Calculated properties

## K2SrSnBr6 (space group R3), neutral Br vacancy (site 1 of 2), 30-atom cell
HSE06 results
calculated largest spacing between adjacent energy levels near the Fermi level: 2.259 eV
calculated HOMO-LUMO gap: 1.540 eV
net spin magnetisation per cell: 1 μ_B
maximum local spin moment: 0.384 μ_B